Crystal & Space group & System & Method & Remark & E$_{f}$ [eV] \\
\hline
BiIn$_{2}$Ni$_{8}$ & P4/mmm & neutral Ni-on-In antisite (NiIn), 44-atom cell, chemical potentials of the pure elements & BEEF-vdW & doubtful: it includes the strain energy of another functional's geometry & 0.3 \\
Ir$_{2}$Yb & Fd$\bar{3}$m & neutral Yb vacancy (VYb), Yb-rich environment, 24 atoms per supercell & rSCAN & doubtful: it includes the strain energy of another functional's geometry & 4.7 \\
AlNi$_{9}$Hf$_{2}$ & P4/mmm & neutral Ni vacancy (VNi) (site 4 of 4), 48-atom cell, chemical potentials of the pure elements & DFT (PBEsol) & - & 1.8 \\
FrKCl2 & R-3m & neutral K interstitial, 28-atom cell, from the pure elements & PET-MAD-S 1.6 (machine-learned potential) & - & 0.9 \\
ordered Sn$_{0.4}$Ge$_{0.6}$ & I4$_{1}$ & neutral Sn-on-Ge antisite (SnGe) (next to 3 Ge and 1 Sn), Sn-rich environment, 30 atoms per supercell & TPSS & doubtful: it includes the strain energy of another functional's geometry & 0.2 \\
K$_{2}$CsBr$_{3}$ & Immm & neutral Cs-on-K antisite (CsK), 30-atom cell, chemical potentials of the pure elements & DFT (PBEsol) & - & -0.1 \\
CuMn$_{2}$As$_{2}$O$_{8}$ & P$\bar{1}$ & neutral O vacancy (VO) (site 4 of 4), 26-atom cell, chemical potentials of the pure elements & HSE06 hybrid DFT & doubtful: it includes the strain energy of another functional's geometry & 2.6 \\
Ta2MoRh9 & P4/mmm & neutral Mo vacancy, 48-atom cell, from the pure elements & HSE06 hybrid DFT & doubtful: it includes the strain energy of another functional's geometry & 2.3 \\
Ga$_{5}$InP$_{3}$As$_{3}$ & P3m1 & neutral Li interstitial (Li$_\text{i}$), 36-atom cell, chemical potentials of the pure elements & DFT (PBEsol) & - & 0.3 \\
CrNi14Cu & P4/mmm & neutral Ni vacancy (site 5 of 5), 32-atom cell, from the pure elements & r²SCAN+rVV10 & - & 1.7 \\
HfGe$_{3}$Si$_{2}$N$_{8}$ & R3m & neutral Si vacancy (VSi) (6-fold site), 28-atom cell, chemical potentials of the pure elements & DFT (PBEsol) & doubtful & 9.8 \\
V3Cr2Al2 & R-3m & neutral Cr vacancy, 28-atom cell, from the pure elements & DFT (PBEsol) & - & 1.9 \\
ordered InP$_{0.25}$As$_{0.75}$ & R$\bar{3}$m & neutral As vacancy (VAs) (site 2 of 2), 32-atom cell, chemical potentials of the pure elements & r2SCAN meta-GGA & - & 0.2 \\
Zn$_{10}$Cu$_{2}$Sc & P$\bar{1}$ & neutral B interstitial (B$_\text{i}$), 26-atom cell, chemical potentials of the pure elements & HSE06 hybrid DFT & doubtful: it includes the strain energy of another functional's geometry & 1.9 \\
ordered Cd$_{0.875}$Hg$_{0.125}$S$_{0.25}$Se$_{0.75}$ & P3m1 & neutral S vacancy (VS) (next to 4 Cd), 32-atom cell, chemical potentials of the pure elements & HSE06 hybrid DFT & doubtful: it includes the strain energy of another functional's geometry & 3.1 \\
MoTa$_{3}$ & P4/nmm & neutral Ta vacancy (VTa) (next to 4 Mo and 10 Ta), Ta-rich environment, 32 atoms per supercell & DFT-LDA & doubtful: it includes the strain energy of another functional's geometry & 4.4 \\